DFT results

RPBE gives a two-dimensional crystal of TaRhTe2S2 a work function of 4.58 eV.
DFT (PBE) predicts that the (110) facet of CsCl-type RuAl (film thickness 12.7 Å) has a work function of 4.70 eV.
r2SCAN meta-GGA gives a (100) surface slab of LaMnAs (thickness: approx. 8 Å, indexing: ordered cell) (remark: doubtful) a work function of 2.64 eV.
DFT-LDA gives the (010) facet of ordered Zr0.5Ti0.5Si (Pmc21) (film thickness 10.3 Å) a work function of 3.66 eV.
DFT-LDA gives a (101) surface slab of Hf2Si (thickness ≈ 10 Å) a work function of 3.74 eV.
rev-vdW-DF2 predicts that a two-dimensional crystal of ordered W0.5Mo0.5Te2 (Pmn21) (1-layer) has a work function of 4.66 eV.
DFT-LDA gives a (10-10) surface slab of Pd (thickness ≈ 9 Å, Co substituted for the outermost Pd) a work function of 5.25 eV.
Measurements on Ag (phase not stated) find a work function of 4.3 eV (vacuum work function). r2SCAN meta-GGA gives the (0001) facet of 4H-Ag (film thickness 16.4 Å) (remark: doubtful) a work function of 4.36 eV.
DFT (PBEsol) predicts that the (11-20) facet of GaAl2Sb3 (P3m1) (film thickness 6.5 Å) (remark: doubtful) has a work function of 4.86 eV.
When PtSi (Pnma) is measured, the work function is 5.4 eV (approximate mid-value of reported values). DFT (PBEsol) gives the (010) surface of orthorhombic PtSi (Pnma) (9.0 Å film) a work function of 5.04 eV.
r²SCAN+rVV10 gives the (001) facet of rock salt CrTe (film thickness 14.3 Å) a work function of 4.41 eV.
DFT-LDA predicts that the (001) facet of CoB (Pnma) (film thickness 7.8 Å) has a work function of 5.39 eV.
DFT (PBE) gives the (111) facet of L12 TiPd3 (Pm-3m) (film thickness 6.7 Å) a work function of 4.74 eV.
DFT (PBEsol) predicts that the (110) facet of V2MnCo (P4/mmm) (film thickness 4.0 Å) has a work function of 4.70 eV.
DFT (PBEsol) gives a (001) surface slab of HfNi4As2 (thickness: approx. 8 Å, indexing: ordered cell) a work function of 4.68 eV.
DFT (PBE) predicts that the (101) facet of CuBi2 (I4/mcm) (film thickness 11.0 Å) has a work function of 4.06 eV.